Simulation summary

Task: estimate the r2SCAN+rVV10 result for CuIn<sub>5</sub>Te<sub>8</sub> (space group No. 111).
Answer: magnetization M 0.00 μB/atom

Q: What does PBEsol give for La<sub>2</sub>C<sub>2</sub>I (space group No. 152)?
A: The magnetization M is 0.00 μB/atom.